According to rev-vdW-DF2//r2SCAN+rVV10, the reaction GeH2(g) + Cl* → GeH2Cl* (insertion in a surface bond) at a surface Si atom on Si(110) surface with Cl termination (1.25 nm² cell) (remark: not checked against measurements; includes the strain of a crowded layer) has an activation energy with respect to the adsorbed reactant of 0.48 eV, a transition state energy with respect to the isolated reactants of 0.04 eV, a reverse barrier of 0.17 eV and an overall activation energy, largest rise from any state to a later one of 0.48 eV.
According to ωB97M-V//ωB97X-D3(BJ), the gas-phase dissociation BH(OiPr)⁺ → B(OiPr)⁺ + H (remark: not checked against measurements) has a reaction energy for dissociation at 0 K of 5.01 eV.
At the transition-state theory on r2SCAN+rVV10 level, the reaction Si-O + HF → Si-F + H-O of one molecule with one Si-O bond in SiO₂ glass (at one 1.65 Å bond picked for a low product, with the attacked Si bonded to 4 O, and the leaving O to 2 Si at an angle of 157° to the bond) (remark: not checked against measurements; a learned potential made the glass; no tunnelling or back reaction) shows a log₁₀(k_0/s⁻¹) at 25 °C, with the zero-point term absorbed into the prefactor k_0 of 13.4, a log10 rate coefficient (s⁻¹, molecule already at the bond, 400 °C) of 6.1, a log10 of the reaction rate per bond in s⁻¹ at 400 °C, in equilibrium with the gas at 1 bar of 1.1, a log₁₀(k_0/s⁻¹) at 400 °C, with the zero-point term absorbed into the prefactor k_0 of 12.6, a log10 rate coefficient (s⁻¹, molecule already at the bond, 900 °C) of 8.6 and a log10 of the reaction rate per bond in s⁻¹ at 900 °C, in equilibrium with the gas at 1 bar of 3.0.
At the rev-vdW-DF2 level, adsorbed atomic H on Ni/Si-terminated, (111)-oriented NiSi predosed with Si to a coverage of 13.0 × 10¹⁴ adatoms/cm² (1.16 nm² cell) (remark: this method missed its lab check on clean surfaces) shows a reaction energy of formation from gaseous H₂ of -0.44 eV and a change in adsorption energy relative to the clean surface (positive = weaker binding) of 0.16 eV.